Calculated properties

| formula | symmetry | expt. | theory | result |
|---|---|---|---|---|
| ScAg$_{2}$SrF$_{8}$ | P$\bar{1}$, No. 2 | - | HSE06 | calculated band gap 0.64 eV |
| ZrTiAs | I4/mmm | - | r²SCAN | imaginary part of the dielectric constant due to interband transitions at 3 eV 12; imaginary part of the dielectric constant due to interband transitions at 5 eV 9.4 |
| Sn$_{2}$Ni$_{4}$MnCr | R$\bar{3}$m, No. 166 | - | r²SCAN | hyperbolic spectral bandwidth Δ(ħω) 0.00 eV; average interband contribution to Im(ε) in the 800–2500 nm range 23 |
| Ti$_{4}$La$_{3}$CaO$_{12}$ | Pm, No. 6 | - | r2SCAN+U | ⟨V$_{Bader}$⟩(Ca) 11.9 Å³; ⟨V$_{Bader}$⟩(La) 17.4 Å³; ⟨V$_{Bader}$⟩(Ti) 7.4 Å³; ⟨V$_{Bader}$⟩(O) 12.6 Å³ |
| SnF4 | P21/c | - | r2SCAN+rVV10 | hole DOS mass m$_{dh}$ 9.1 m₀; effective DOS N$_{v}$ (T = 300 K) 6.9e+20 cm⁻³; ΔE(VB1–VB2) 0.01 eV |
| AlTaO4 | P21/c | AlTaO4 (alumotantite, Pbcn): density = 7.47 g/cm³ | r²SCAN | shear elastic modulus 129 GPa; modulus of elasticity 327 GPa; Poisson ratio 0.27; mass density 7.27 g/cm^3; modulus of hydrostatic compression 232 GPa; universal elastic anisotropy (A$_{U}$) 0.96 |
| Al$_{6}$Cu$_{6}$Pu | Immm, No. 71 | - | r²SCAN | enthalpy of formation -0.34 eV/atom |
| Ti$_{2}$Ca$_{2}$BaO$_{7}$ | I4/mmm, No. 139 | - | r²SCAN | mean Bader effective charge Q$_{B}$ of Ba 1.56 e; mean Bader effective charge Q$_{B}$ of Ca 1.60 e; mean Bader effective charge Q$_{B}$ of Ti 2.32 e; mean Bader effective charge Q$_{B}$ of O -1.34 e |